Simulation summary

| Crystal | Case | Functional | Remark | Lower limit of log10 r_uptake(W(110)) − log10 r_uptake(Si3N4) at 150 °C | Upper limit of the log10 uptake-rate ratio W(110)/Si3N4 at 150 °C |
|---|---|---|---|---|---|
| bare W(110) against amorphous Si3N4 having 4.3 NH2 and 4.3 NH sites per nm² | initial uptake of Hf(NO3)4 after the inhibitor acetylacetone (enol) (100 Pa; a layer with a one-molecule gap in each cell wherever it stays), precursor at 10 Pa | transition-state theory on rev-vdW-DF2//r2SCAN+rVV10 (no better than guessing on published processes) | this method missed its lab check on sticking probabilities; first steps on ideal surfaces, not a film's selectivity; one patch of a glass that a learned potential made; the limits are for a further step that takes 1 s or no time; the slab has a lower form; this approach missed its lab check on selectivity; uptake on Si3N4 may be too high; uptake on W(110) may be too high | 0.0 | 1.6 |